DFT results

| compound | case | method | remark | kinetic energy of the departing fragment along the surface normal at t = 143.41 fs [eV] | kinetic energy of the departing fragment along the surface normal at t = 166.9 fs [eV] | kinetic energy of the departing fragment along the surface normal at t = 193.82 fs [eV] |
|---|---|---|---|---|---|---|
| rearranged form of amorphous HfO2 with F, then modified (O replaced by 2 F: 1.7 per nm²) | recoil ejection of HfF from the surface, kick along the outward normal to the group HfF as a whole, which has 1 Hf-O and 6 Hf-F bonds to the surface and whose Hf lies 1.76 Å below the highest atom, 1.19 nm² cell at 0 K, one trajectory after a recoil of 16.27 eV, the departing fragment being the kicked atoms with any ligands that hung on them, less any that have broken away | r2SCAN molecular dynamics | may be off, as the trajectory didn't conserve energy well; a learned potential made the glass | 3.91 | 4.59 | 4.09 |